Simulation summary

Calculations on SbAsF₈ in P2₁/m with HSE yield a computed electronic band gap of 5.45 eV. With r2SCAN+rVV10, we obtain for Pt₂LaKO₆ in C2/m a crystal density of 6.41 g cm⁻³, a decomposition energy (negative if stable) of 182 meV per atom and an energy of cohesion of 4.97 eV atom⁻¹. With r²SCAN, we obtain for Ce3Co2Pd2P4 in Immm a largest atomic magnetic moment of 1.13 μB, a saturation magnetization of 0.08 T and an absolute value of the spin polarization at EF of 28 %. Calculations on GaCuCe in P6̄2m with GGA-PBE yield a mean atomic volume of 19.6 Å3/atom. Calculations on GePO₂F₅ in C2 with an optimally tuned hybrid with spin-orbit coupling yield a computed electronic band gap of 10.72 eV. With r²SCAN, we obtain for δ1-MoN a crystal density of 9.06 g cm⁻³, an energy of cohesion of 5.62 eV atom⁻¹ and a DOS(EF) of 0.53 per eV per atom. In the lab, MoN (hexagonal) shows a density of 9.18 g/cm³ (theoretical (full) density). With r2SCAN+U, we obtain for WTiMnO₆ in P4₂nm a crystal density of 6.34 g cm⁻³ and a decomposition energy (negative if stable) of 53 meV per atom. With HSE, we obtain for IrPbAgF₆ in P312 a computed minimum direct energy gap of 3.69 eV.